Q: What does TASK give for a regular Si-Si bond with added H near the interface of SiO2 on Si(001) (0.2 Å into the a-SiO₂ from interface 2) (remark: one site in one model; the passivant doesn't stay bonded at the defect; the defect moves or rebonds away from this site; the same calculation in HSE06 missed its lab check)?
A: The defect level (+1/-1) above EV of silicon is 0.56 eV.